compound & space group & functional & net magnetic moment μ [μB per atom] \\
\hline
GeSbTe$_3$ & R3m, No. 160 & vdW-DF-cx & 0.0 \\